DFT results

formula & symmetry & case & theory & result \\
\hline
NiPtRh₂O₆ & R3 & temperature: 300 & Boltzmann equation in r²SCAN+U & average phonon linewidth-to-frequency ratio at 300 K from the Boltzmann transport equation with r2SCAN+U 0.54 %; wave-like tunneling fraction of the lattice thermal conductivity at 300 K from the Boltzmann transport equation with r2SCAN+U 0.32 % \\
CuPd3O4 & Pnnm & temperature: 300 & Boltzmann equation in r²SCAN+U & average phonon linewidth-to-frequency ratio at 300 K from the Boltzmann transport equation with r2SCAN+U 0.46 %; wave-like tunneling fraction of the lattice thermal conductivity at 300 K from the Boltzmann transport equation with r2SCAN+U 0.56 % \\
GeV2O4 & Fd-3m & temperature: 300 & Boltzmann equation in r²SCAN+U & average phonon linewidth-to-frequency ratio at 300 K from the Boltzmann transport equation with r2SCAN+U 0.54 %; wave-like tunneling fraction of the lattice thermal conductivity at 300 K from the Boltzmann transport equation with r2SCAN+U 1.36 % \\
TlCuO & I4̄m2 & temperature: 300 & Boltzmann equation in r²SCAN+U & average phonon linewidth-to-frequency ratio at 300 K from the Boltzmann transport equation with r2SCAN+U 9.00 % \\
MgNiO₂ & P4/mmm & temperature: 300 & Boltzmann equation in r²SCAN+U & average phonon linewidth-to-frequency ratio at 300 K from the Boltzmann transport equation with r2SCAN+U 0.99 %; wave-like tunneling fraction of the lattice thermal conductivity at 300 K from the Boltzmann transport equation with r2SCAN+U 0.52 % \\
Mg2VO3 & P-3m1 & temperature: 300 & Boltzmann equation in r²SCAN+U & average phonon linewidth-to-frequency ratio at 300 K from the Boltzmann transport equation with r2SCAN+U 0.61 %; wave-like tunneling fraction of the lattice thermal conductivity at 300 K from the Boltzmann transport equation with r2SCAN+U 0.81 % \\
MnAl2GeO6 & R3 & temperature: 300 & Boltzmann equation in r²SCAN+U & average phonon linewidth-to-frequency ratio at 300 K from the Boltzmann transport equation with r2SCAN+U 1.37 %; wave-like tunneling fraction of the lattice thermal conductivity at 300 K from the Boltzmann transport equation with r2SCAN+U 3.37 % \\
WMo₃O₆ & R3 & temperature: 300 & Boltzmann equation in r²SCAN+U & average phonon linewidth-to-frequency ratio at 300 K from the Boltzmann transport equation with r2SCAN+U 1.02 %; wave-like tunneling fraction of the lattice thermal conductivity at 300 K from the Boltzmann transport equation with r2SCAN+U 1.08 % \\
Mg3NiSi2O8 & R-3m & temperature: 300 & Boltzmann equation in r²SCAN+U & average phonon linewidth-to-frequency ratio at 300 K from the Boltzmann transport equation with r2SCAN+U 0.82 %; wave-like tunneling fraction of the lattice thermal conductivity at 300 K from the Boltzmann transport equation with r2SCAN+U 2.10 % \\
ilmenite-type NiMnO₃ & - & temperature: 300 & Boltzmann equation in r²SCAN+U & average phonon linewidth-to-frequency ratio at 300 K from the Boltzmann transport equation with r2SCAN+U 0.80 %; wave-like tunneling fraction of the lattice thermal conductivity at 300 K from the Boltzmann transport equation with r2SCAN+U 1.00 % \\
TaV₃O₆ & R3 & temperature: 300, grain: 50 & Boltzmann equation in r²SCAN+U & average phonon linewidth-to-frequency ratio at 300 K from the Boltzmann transport equation with r2SCAN+U 1.15 %; wave-like tunneling fraction of the lattice thermal conductivity at 300 K from the Boltzmann transport equation with r2SCAN+U 1.48 % \\
WMoO₄ & Cmmm & temperature: 300 & Boltzmann equation in r²SCAN+U & average phonon linewidth-to-frequency ratio at 300 K from the Boltzmann transport equation with r2SCAN+U 0.85 %; wave-like tunneling fraction of the lattice thermal conductivity at 300 K from the Boltzmann transport equation with r2SCAN+U 0.56 % \\
VO & Pmmn & temperature: 300 & Boltzmann equation in r²SCAN+U & average phonon linewidth-to-frequency ratio at 300 K from the Boltzmann transport equation with r2SCAN+U 0.55 %; wave-like tunneling fraction of the lattice thermal conductivity at 300 K from the Boltzmann transport equation with r2SCAN+U 0.18 % \\
Nd₂CuSbO₇ & Imma & temperature: 300 & Boltzmann equation in r²SCAN+U & average phonon linewidth-to-frequency ratio at 300 K from the Boltzmann transport equation with r2SCAN+U 2.90 %; wave-like tunneling fraction of the lattice thermal conductivity at 300 K from the Boltzmann transport equation with r2SCAN+U 11.00 % \\
NiPtO₃ & R3̄ & temperature: 300 & Boltzmann equation in r²SCAN+U & average phonon linewidth-to-frequency ratio at 300 K from the Boltzmann transport equation with r2SCAN+U 0.75 %; wave-like tunneling fraction of the lattice thermal conductivity at 300 K from the Boltzmann transport equation with r2SCAN+U 0.64 % \\
NiMo(BO₃)₂ & R3̄ & temperature: 300 & Boltzmann equation in r²SCAN+U & average phonon linewidth-to-frequency ratio at 300 K from the Boltzmann transport equation with r2SCAN+U 0.91 %; wave-like tunneling fraction of the lattice thermal conductivity at 300 K from the Boltzmann transport equation with r2SCAN+U 1.37 % \\
InMo(BO₃)₂ & R3̄ & temperature: 300 & Boltzmann equation in r²SCAN+U & average phonon linewidth-to-frequency ratio at 300 K from the Boltzmann transport equation with r2SCAN+U 0.78 %; wave-like tunneling fraction of the lattice thermal conductivity at 300 K from the Boltzmann transport equation with r2SCAN+U 1.04 % \\
alpha-Ag₃VO₄ & - & temperature: 300 & Boltzmann equation in r²SCAN+U & average phonon linewidth-to-frequency ratio at 300 K from the Boltzmann transport equation with r2SCAN+U 9.65 % \\
spinel Ni₂GeO₄ & - & temperature: 300 & Boltzmann equation in r²SCAN+U & average phonon linewidth-to-frequency ratio at 300 K from the Boltzmann transport equation with r2SCAN+U 0.93 %; wave-like tunneling fraction of the lattice thermal conductivity at 300 K from the Boltzmann transport equation with r2SCAN+U 1.62 % \\
layered LiCrO₂ & - & temperature: 300, grain: 20 & Boltzmann equation in r²SCAN+U & average phonon linewidth-to-frequency ratio at 300 K from the Boltzmann transport equation with r2SCAN+U 2.38 %; wave-like tunneling fraction of the lattice thermal conductivity at 300 K from the Boltzmann transport equation with r2SCAN+U 1.57 % \\
FeOF & Pmn21 & temperature: 300, grain: 50 & Boltzmann equation in r²SCAN+U & average phonon linewidth-to-frequency ratio at 300 K from the Boltzmann transport equation with r2SCAN+U 2.46 %; wave-like tunneling fraction of the lattice thermal conductivity at 300 K from the Boltzmann transport equation with r2SCAN+U 4.30 % \\
AgMnVO₅ & Pbam & temperature: 300 & Boltzmann equation in r²SCAN+U & average phonon linewidth-to-frequency ratio at 300 K from the Boltzmann transport equation with r2SCAN+U 2.67 %; wave-like tunneling fraction of the lattice thermal conductivity at 300 K from the Boltzmann transport equation with r2SCAN+U 16.34 % \\
RhWO₄ & Cmmm & temperature: 300 & Boltzmann equation in r²SCAN+U & average phonon linewidth-to-frequency ratio at 300 K from the Boltzmann transport equation with r2SCAN+U 0.91 %; wave-like tunneling fraction of the lattice thermal conductivity at 300 K from the Boltzmann transport equation with r2SCAN+U 0.38 % \\
Ag₄WO₅ & I4̄ & temperature: 300 & Boltzmann equation in r²SCAN+U & average phonon linewidth-to-frequency ratio at 300 K from the Boltzmann transport equation with r2SCAN+U 12.91 % \\